Simulation summary

Q: What does r2SCAN meta-GGA give for monoclinic Rh4GeAs3 in #6?
A: The unscreened plasma energy of free electrons is 3.01 eV, the least unscreened plasma energy over polarisations is 2.21 eV, the lowest plasmon is 20.97 eV, the sunlight absorbed by an opaque piece is 49 %, the daylight through a 10 nm film is 21 % and the width of hyperbolic range is 0.00 eV.